{"formula": "Cl2I4Rb2Tc", "sg": "C2/m", "xc": "r2SCAN+rVV10", "nearest-neighbour Tc–Cl distance [Å]": 2.36, "nearest-neighbour Tc–I distance [Å]": 2.75, "nearest-neighbour Rb–Cl distance [Å]": 3.35}
{"formula": "Al2HfRu3", "sg": "P4/mmm", "xc": "r2SCAN", "cell volume per atom [A^3/atom]": 14.5}
{"formula": "O18Pa5Sr5", "sg": "P-1", "xc": "r2SCAN", "total spin moment M_spin with spin–orbit coupling (SOC) [μB per formula unit]": 0.44}
{"formula": "Al3CoY2", "sg": "R-3m", "xc": "r2SCAN", "absorptive part of the interband relative permittivity at 0.5 eV": 71, "absorptive part of the interband relative permittivity at 0.75 eV": 51, "absorptive part of the interband relative permittivity at 1 eV": 36, "absorptive part of the interband relative permittivity at 1.25 eV": 30, "absorptive part of the interband relative permittivity at 1.5 eV": 23, "absorptive part of the interband relative permittivity at 2 eV": 18}